We ran PBEsol+D3 on a neutral P interstitial in Ga3P2As in C2/m (36-atom cell) and found that its theoretical gap between filled and empty levels is 0.000 eV. We ran vdW-DF2 on Nb_Ta in TaAs in I4₁md (sublattice concentration 1/18) and found that its theoretical gap between filled and empty levels is 0.000 eV. When neutral Gaᵢ in GaAgTe₂ in P4̄m2 (supercell size: 32 atoms) is calculated with revTPSS, the theoretical gap between filled and empty levels is 0.000 eV. We ran r2SCAN+D3(BJ) on Nb substituting for Cu (site 1 of 2) in Cu3PSe4 in Pmn21 (1 in 12) and found that its theoretical gap between filled and empty levels is 0.173 eV. We ran r2SCAN+rVV10 on Zn_Mo (site 2 of 2) in beta-MoMgO₄ (sublattice concentration 1/4) and found that its theoretical gap between filled and empty levels is 1.004 eV. We ran PBEsol+D3(BJ) on neutral Sbᵢ in SnKSb in P6₃mc (supercell size: 24 atoms) and found that its theoretical gap between filled and empty levels is 0.000 eV. When Ru substituting for Zr in reidite (ZrSiO4) in I41/a (1 in 4) is calculated with evGW@r2SCAN, the theoretical gap between filled and empty levels is 2.483 eV. When In₃PAsSb in Pm is calculated with r2SCAN+D4, the theoretical gap between filled and empty levels is 0.000 eV. We ran HSE12s on neutral V_O (site 2 of 2) in AlRuBa₂O₆ in R3̄m (supercell size: 40 atoms) (remark: not the ground state) and found that its theoretical gap between filled and empty levels is 0.408 eV, its net spin moment of the cell is 10 μB and its largest spin moment on one atom is 1.914 μB. We ran r2SCAN+rVV10 on Co_Te (site 3 of 3) in monoclinic As₂Te₃ (sublattice concentration 1/18) and found that its theoretical gap between filled and empty levels is 0.000 eV. We ran HSE06 on Sn_Sb in CdSbP in C2 (sublattice concentration 1/8) and found that its theoretical gap between filled and empty levels is 0.000 eV. We ran HSE06 on Ba_La (6-fold site) in Ti₃La₄O₁₂ in R3̄ (sublattice concentration 1/12) (remark: doubtful: a missing or small moment may come from starting with too little spin, or none) and found that its theoretical gap between filled and empty levels is 0.000 eV. We ran LAK on neutral Hᵢ in SnPb₂SrTe₄ in P4/mmm (supercell size: 32 atoms) and found that its theoretical gap between filled and empty levels is 0.000 eV. We ran mBEEF on GaIn₂PSb₂ in P3m1 and found that its theoretical gap between filled and empty levels is 0.000 eV. We ran HSE06 on In_Ag in 2H-AlAgO₂ (In doping level: 25%) and found that its theoretical gap between filled and empty levels is 0.077 eV. We ran PBEsol on erbium replacing tin in stannite CdCu2S4Sn in I-42m, no. 121 (1 in every 4 substituted) and found that its theoretical gap between filled and empty levels is 0.000 eV. We ran PBEsol on neutral Sb_In (site 2 of 4) in ordered InP₀.₅Sb₀.₅ in P1 (supercell size: 32 atoms) and found that its theoretical gap between filled and empty levels is 0.000 eV. When neutral Sb_In (site 2 of 2) in Al₂InSb₃ in Pm (supercell size: 48 atoms) is calculated with HSE06, the theoretical gap between filled and empty levels is 0.568 eV. When Re substituting for Sn in chalcopyrite SnZnAs2 (1 out of 8) is calculated with r2SCAN+D3(BJ), the theoretical gap between filled and empty levels is 0.000 eV. When Se substituting for S (site 3 of 5) in ZrTi4S10 in P-3m1 (1 in 30) is calculated with rev-vdW-DF2, the theoretical gap between filled and empty levels is 0.000 eV. We ran DD-PBE0 on Si_O in cubic ZrBaO₃ in Pm3̄m (Si doping level: 8.33%) and found that its theoretical gap between filled and empty levels is 1.844 eV, its net spin moment of the cell is 2 μB and its largest spin moment on one atom is 0.483 μB. When Nb_Mo (site 1 of 3) in ordered MoS₀.₅Te₁.₅ in P6̄m2 (sublattice concentration 1/12) is calculated with r2SCAN+rVV10, the theoretical gap between filled and empty levels is 0.000 eV. We ran HSE06 on a neutral Se-on-Ge antisite (site 6 of 6) in Ge6SSe4Te in P3m1 (48-atom cell) and found that its theoretical gap between filled and empty levels is 0.133 eV, its net spin moment of the cell is 2 μB and its largest spin moment on one atom is 0.918 μB. When AlSn5Ge8Te14 in P1 (close pair) is calculated with HSE06, the theoretical gap between filled and empty levels is 0.000 eV. We ran LDA on As_Se in SnCd₂S₂Se in P3m1 (sublattice concentration 1/4) and found that its theoretical gap between filled and empty levels is 0.000 eV. We ran DD-r2SCANH on P_S in RbSO₄F in P1̄ (P doping level: 16.7%) and found that its theoretical gap between filled and empty levels is 5.256 eV, its net spin moment of the cell is 1 μB and its largest spin moment on one atom is 0.464 μB. We ran HSE06 on neutral Cuᵢ in Cr₂MnGeS₆ in R3 (supercell size: 30 atoms) and found that its theoretical gap between filled and empty levels is 0.000 eV, its net spin moment of the cell is 32 μB and its largest spin moment on one atom is 4.435 μB. We ran r2SCAN+D3(BJ)-ATM on Ti_Ca in cubic antiperovskite Ca₃GeO (sublattice concentration 1/24) (remark: doubtful: the run may have ended in a false, metastable or unconverged electronic or spin state) and found that its theoretical gap between filled and empty levels is 0.000 eV. When neutral Hᵢ in CoCa₅O₆ in C2/m (supercell size: 36 atoms) is calculated with HISS, the theoretical gap between filled and empty levels is 3.330 eV, the net spin moment of the cell is 8 μB and the largest spin moment on one atom is 2.763 μB. When In₆P₂As₃Sb in Pmm2 is calculated with r2SCAN+D3(BJ), the theoretical gap between filled and empty levels is 0.043 eV. We ran r2SCAN on Sn_In (next to 2 P and 2 Sb) in ordered InP₀.₄As₀.₂Sb₀.₄ in I4̄m2 (sublattice concentration 1/25) and found that its theoretical gap between filled and empty levels is 0.000 eV. When a neutral Mg vacancy (site 2 of 2) in Mg2CdHg4Te7 in R3m (42-atom cell) is calculated with r2SCAN, the theoretical gap between filled and empty levels is 0.000 eV.